Calculated properties

When the (100) surface of Cu3BrI2 (Imm2) (4.2 Å film) is calculated with PW91, the E_vac − E_VBM is 4.0 eV. When the V_W× defect in ordered W₀.₅Mo₀.₅Ge₀.₅Si₁.₅ (Amm2) (36-atom cell, from the pure elements) is calculated with LDA (remark: doubtful: it includes the strain energy of another functional's geometry), the formation energy E_f is 3.2 eV. When a (110)-oriented surface of TiVSi₄ (F222) (4.0 Å film) is calculated with AM05 (remark: doubtful: it includes the strain energy of another functional's geometry), the surface energy σ is 2.2 J/m^2. Experimentally, Ta2O5 (phase not stated) has an electron affinity of 3.3 eV. We ran HSEsol on a (001)-oriented surface of B-Ta₂O₅ (C2/c) (13.4 Å film) and found that its electron affinity χ is 5.4 eV. When the (11-20) surface of MgCdSe2 (P3m1) (4.3 Å film) is calculated with HSE06@PBE, the E_vac − E_VBM is 6.8 eV. When an isolated sheet of AuAlSe₂ (Pmn2₁) (1 layer) is calculated with HSE06@PBE (remark: doubtful), the E_vac − E_VBM is 5.6 eV. Experiment gives Mn2CoAl (F-43m) a saturation moment per atom of 0.487 μB (inverse Heusler, arc-melted). When inverse Heusler Mn₂CoAl (F4̄3m) is calculated with PBE+D2 (remark: doubtful), the magnetic moment per atom is 0.5 μB per atom. When ScVGe2 (Pmn21) is calculated with LDA (remark: doubtful: it includes the strain energy of another functional's geometry), the ΔHf is -0.5 eV/atom. When a (100)-oriented surface of BaZrGe₂ (Pmn2₁) (3.9 Å film) is calculated with LDA (remark: doubtful: the gap is so narrow that the bands may be crossed or inverted), the calculated band gap is 0.1 eV. We ran RPBE+D3 on a (110)-oriented surface of α-KBH₄ (F4̄3m) (9.5 Å film) and found that its electron affinity χ is 1.3 eV. When a (010)-oriented surface of Ni₂GaAs (Pmc2₁) (5.8 Å film) is calculated with PBE, the average nearest-neighbor distance is 2.311 Å, the film thickness (nucleus to nucleus) is 3.995 Å and the minimum distance between any two atoms is 2.251 Å. We ran LDA on Sb substituting for Ge in ZnGeN2 (P3m1) (1 in 9) (remark: doubtful: it includes the strain energy of another functional's geometry) and found that its ΔE_sub is 2.7 eV.